DFT (r2SCAN) gives Sn2PtMg2 (space group P-1, no. 2) an elastic tensor component C44 of 31.3 GPa, an elastic tensor component C55 of 2.7 GPa, an elastic tensor component C66 of 23.0 GPa, an elastic tensor component C14 of 5.6 GPa, an elastic tensor component C15 of 0.8 GPa and an elastic tensor component C16 of -0.2 GPa.